First-principles data

When NbRh₃Al₂ (#123) is calculated with SevenNet-0 (machine-learned potential), the VRH shear modulus G is 48.11 GPa, the Young's modulus (Voigt–Reuss–Hill average) is 134.8 GPa, the elastic stiffness constant C11 is 282.2 GPa, the elastic stiffness constant C12 is 197.8 GPa, the elastic stiffness constant C13 is 203.2 GPa and the elastic stiffness constant C33 is 272.3 GPa.
We ran PET-MAD-S 1.6 (machine-learned potential) on MgCd₄Te₅ (#160) and found that its VRH shear modulus G is 9.77 GPa, its Young's modulus (Voigt–Reuss–Hill average) is 26.92 GPa, its elastic stiffness constant C11 is 53.72 GPa, its elastic stiffness constant C12 is 30.09 GPa, its elastic stiffness constant C13 is 26.68 GPa and its elastic stiffness constant C33 is 57.51 GPa.
We ran PET-MAD-S 1.6+D3(BJ) (machine-learned potential) on KGaGe (#194) and found that its VRH shear modulus G is 26.53 GPa, its Young's modulus (Voigt–Reuss–Hill average) is 62.97 GPa, its elastic stiffness constant C11 is 110.6 GPa, its elastic stiffness constant C12 is 26.38 GPa, its elastic stiffness constant C13 is 6.68 GPa and its elastic stiffness constant C33 is 41.63 GPa.
We ran SevenNet-0 (machine-learned potential) on Mg₃CuGa₂Al₃ (#189) and found that its VRH shear modulus G is 13.67 GPa, its Young's modulus (Voigt–Reuss–Hill average) is 38.23 GPa, its elastic stiffness constant C11 is 85.06 GPa, its elastic stiffness constant C12 is 54.06 GPa, its elastic stiffness constant C13 is 53.36 GPa and its elastic stiffness constant C33 is 75.14 GPa.
We ran Stillinger-Weber (force field) on Cd₂Hg₂ZnS₅ (#160) and found that its VRH shear modulus G is 33.04 GPa, its Young's modulus (Voigt–Reuss–Hill average) is 85.97 GPa, its elastic stiffness constant C11 is 120.7 GPa, its elastic stiffness constant C12 is 48.74 GPa, its elastic stiffness constant C13 is 46.40 GPa and its elastic stiffness constant C33 is 124.2 GPa.
We ran rVV10 on Hf2PtSe6 (P-3m1) and found that its VRH shear modulus G is 24.22 GPa, its Young's modulus (Voigt–Reuss–Hill average) is 60.11 GPa, its elastic stiffness constant C11 is 120.5 GPa, its elastic stiffness constant C12 is 29.87 GPa, its elastic stiffness constant C13 is 15.54 GPa and its elastic stiffness constant C33 is 39.44 GPa.
When Zn₄STe₃ (#121) is calculated with Stillinger-Weber (force field), the VRH shear modulus G is 28.84 GPa, the Young's modulus (Voigt–Reuss–Hill average) is 76.90 GPa, the elastic stiffness constant C11 is 106.0 GPa, the elastic stiffness constant C12 is 61.43 GPa, the elastic stiffness constant C13 is 62.62 GPa and the elastic stiffness constant C33 is 106.3 GPa.
We ran SevenNet-0 (machine-learned potential) on Sr₂BaIn (#99) and found that its VRH shear modulus G is 7.78 GPa, its Young's modulus (Voigt–Reuss–Hill average) is 20.37 GPa, its elastic stiffness constant C11 is 28.72 GPa, its elastic stiffness constant C12 is 11.69 GPa, its elastic stiffness constant C13 is 13.89 GPa and its elastic stiffness constant C33 is 24.72 GPa.
When K2PdO3 (C2/m) is calculated with PBEsol, the VRH shear modulus G is 39.30 GPa, the Young's modulus (Voigt–Reuss–Hill average) is 102.6 GPa, the Poisson's ratio ν_H in the Hill approximation is 0.305, the longitudinal sound velocity v_l (polycrystalline) is 5.490 km/s and the transverse elastic wave velocity in the polycrystal is 2.907 km/s.
When NaAg₃TiS₄ (#215) is calculated with PET-OMat-S (machine-learned potential), the VRH shear modulus G is 12.15 GPa, the Young's modulus (Voigt–Reuss–Hill average) is 32.55 GPa, the elastic stiffness constant C11 is 58.01 GPa, the elastic stiffness constant C12 is 21.86 GPa, the elastic stiffness constant C44 is 9.26 GPa and the Poisson's ratio ν_H in the Hill approximation is 0.340.
We ran r2SCAN on LaIrAs₂ (#166) and found that its VRH shear modulus G is 65.30 GPa, its Young's modulus (Voigt–Reuss–Hill average) is 166.4 GPa, its elastic stiffness constant C11 is 248.0 GPa, its elastic stiffness constant C12 is 84.99 GPa, its elastic stiffness constant C13 is 79.01 GPa and its elastic stiffness constant C33 is 153.9 GPa.
When Zr2FeZn (P4/mmm) is calculated with PET-OMat-S (machine-learned potential), the VRH shear modulus G is 25.20 GPa, the Young's modulus (Voigt–Reuss–Hill average) is 70.29 GPa, the elastic stiffness constant C11 is 155.8 GPa, the elastic stiffness constant C12 is 78.85 GPa, the elastic stiffness constant C13 is 95.66 GPa and the elastic stiffness constant C33 is 146.4 GPa.
When Mg₆Al₂N (#225) is calculated with PET-OMAD-S (machine-learned potential), the VRH shear modulus G is 30.88 GPa, the Young's modulus (Voigt–Reuss–Hill average) is 77.65 GPa, the elastic stiffness constant C11 is 83.19 GPa, the elastic stiffness constant C12 is 38.41 GPa, the elastic stiffness constant C44 is 38.30 GPa and the Poisson's ratio ν_H in the Hill approximation is 0.257.
When RbK₃AuICl₂ (#6) is calculated with MACE-MPA-0 (machine-learned potential), the VRH shear modulus G is 6.79 GPa, the Young's modulus (Voigt–Reuss–Hill average) is 17.67 GPa, the ω_max(Γ) of the simulation cell is 132.7 cm-1, the energy of mixing ΔE_mix (reference states: Rb₄AuICl₂ and K₄AuICl₂, both in space group P2/m) is 3.543 meV atom⁻¹, the Poisson's ratio ν_H in the Hill approximation is 0.301 and the longitudinal sound velocity v_l (polycrystalline) is 2.722 km/s.
When Zr₄C₃P (#221) is calculated with PET-OMAD-S (machine-learned potential), the VRH shear modulus G is 121.3 GPa, the Young's modulus (Voigt–Reuss–Hill average) is 304.5 GPa, the ω_max(Γ) of the simulation cell is 519.2 cm-1, the energy of mixing ΔE_mix (reference states: ZrC and ZrP, both in space group Fm-3m) is 173.8 meV atom⁻¹, the Poisson's ratio ν_H in the Hill approximation is 0.255 and the longitudinal sound velocity v_l (polycrystalline) is 7.609 km/s.
We ran PBEsol on InAl3P2Bi2 (Amm2) and found that its VRH shear modulus G is 26.74 GPa, its Young's modulus (Voigt–Reuss–Hill average) is 69.24 GPa, its ω_max(Γ) of the simulation cell is 369.3 cm-1, its Poisson's ratio ν_H in the Hill approximation is 0.295, its longitudinal sound velocity v_l (polycrystalline) is 4.194 km/s and its transverse elastic wave velocity in the polycrystal is 2.262 km/s.
When CsLi₂SbBr₆ (#148) is calculated with PET-MAD-S 1.6 (machine-learned potential), the VRH shear modulus G is 6.40 GPa, the Young's modulus (Voigt–Reuss–Hill average) is 16.57 GPa, the elastic stiffness constant C11 is 26.98 GPa, the elastic stiffness constant C12 is 8.84 GPa, the elastic stiffness constant C13 is 7.27 GPa and the elastic stiffness constant C33 is 21.03 GPa.
We ran PET-OMat-S (machine-learned potential) on Y₂Sc₂Si₂N (#139) and found that its VRH shear modulus G is 59.43 GPa, its Young's modulus (Voigt–Reuss–Hill average) is 147.1 GPa, its elastic stiffness constant C11 is 197.7 GPa, its elastic stiffness constant C12 is 47.49 GPa, its elastic stiffness constant C13 is 47.29 GPa and its elastic stiffness constant C33 is 164.6 GPa.
We ran PET-OMat-S+D3(BJ) (machine-learned potential) on I₈Br₃Cl (#1) and found that its VRH shear modulus G is 3.94 GPa, its Young's modulus (Voigt–Reuss–Hill average) is 10.37 GPa, its ω_max(Γ) of the simulation cell is 215.6 cm-1, its energy of mixing ΔE_mix (reference states: I₂Br and I₂Cl, both in space group C2) is 0.558 meV atom⁻¹ and its Poisson's ratio ν_H in the Hill approximation is 0.316.
When Sr₂OsO₆ (#147) is calculated with SevenNet-l3i5+D3(BJ) (machine-learned potential), the VRH shear modulus G is 32.33 GPa, the Young's modulus (Voigt–Reuss–Hill average) is 86.45 GPa, the elastic stiffness constant C11 is 148.7 GPa, the elastic stiffness constant C12 is 62.97 GPa, the elastic stiffness constant C13 is 59.72 GPa and the elastic stiffness constant C33 is 134.7 GPa.
We ran PET-MAD-S 1.6+D3(BJ) (machine-learned potential) on TeAsI (#156) and found that its VRH shear modulus G is 14.43 GPa, its Young's modulus (Voigt–Reuss–Hill average) is 35.78 GPa, its elastic stiffness constant C11 is 58.65 GPa, its elastic stiffness constant C12 is 16.96 GPa, its elastic stiffness constant C13 is 9.43 GPa and its elastic stiffness constant C33 is 30.35 GPa.
We ran PBEsol on sodium indate (#166) and found that its VRH shear modulus G is 58.32 GPa, its Young's modulus (Voigt–Reuss–Hill average) is 146.2 GPa, its elastic stiffness constant C11 is 221.8 GPa, its elastic stiffness constant C12 is 74.73 GPa and its elastic stiffness constant C13 is 44.78 GPa.
We ran MACE-MPA-0 (machine-learned potential) on Mg₆RuIn₂ (#189) and found that its VRH shear modulus G is 20.47 GPa, its Young's modulus (Voigt–Reuss–Hill average) is 53.32 GPa, its elastic stiffness constant C11 is 91.99 GPa, its elastic stiffness constant C12 is 35.22 GPa, its elastic stiffness constant C13 is 26.93 GPa and its elastic stiffness constant C33 is 56.95 GPa.
We ran PET-OMAD-S (machine-learned potential) on Ca₂Pd₂Si (#71) and found that its VRH shear modulus G is 32.15 GPa, its Young's modulus (Voigt–Reuss–Hill average) is 84.15 GPa, its Poisson's ratio ν_H in the Hill approximation is 0.309, its longitudinal sound velocity v_l (polycrystalline) is 4.699 km/s, its transverse elastic wave velocity in the polycrystal is 2.471 km/s and its elastic Debye temperature θ_D is 301.8 K.